Ga7AlAs8 (F-43m), Pd on Al's site, an ordered alloy; DD-RSH-CAM; dNN(Pd–As) at q = -2: 2.42 Å; displacement of Pd from the lattice site in charge state -2: 0.08 Å